* LiRbSeCl6 (P312): r2SCAN+rVV10 computed least direct gap 3.31 eV
* Pb3RaF8 (I4/mmm): HSE06 computed least direct gap 5.86 eV, computed band gap with spin-orbit coupling 5.34 eV, computed least direct gap with spin-orbit coupling 5.48 eV
* Sr3(PO4)2 (P21/c): HSE06 computed least direct gap 6.10 eV, computed band gap with spin-orbit coupling 6.10 eV
* PtRb2Po2 (Immm): HSE06 computed least direct gap 1.85 eV, computed band gap with spin-orbit coupling 0.42 eV, computed least direct gap with spin-orbit coupling 1.30 eV
* MgBe2H6 (Ibam): HSE06 computed least direct gap 6.28 eV, computed band gap with spin-orbit coupling 6.28 eV
* Pa2TlNa3Se6 (C2/m): HSE06 computed least direct gap 1.94 eV
* CsKFe2I8 (C2/m): HSE06 computed least direct gap 2.23 eV, computed band gap with spin-orbit coupling 2.07 eV
* In2BaP2 (R-3m): HSE06 computed least direct gap 0.70 eV, computed band gap with spin-orbit coupling 0.70 eV
* MnP4O12 (P21): HSE06 computed least direct gap 2.69 eV
* SrPtH2Cl8 (P-1): HSE06 computed least direct gap 3.23 eV, computed band gap with spin-orbit coupling 3.08 eV, computed least direct gap with spin-orbit coupling 3.25 eV
* C13H13F2IN2 (P-1): r2SCAN+rVV10 computed least direct gap 3.39 eV, computed band gap with spin-orbit coupling 3.38 eV
* WTiTlO5F (Ima2): HSE06 computed least direct gap 4.38 eV, computed band gap with spin-orbit coupling 4.23 eV, computed least direct gap with spin-orbit coupling 4.31 eV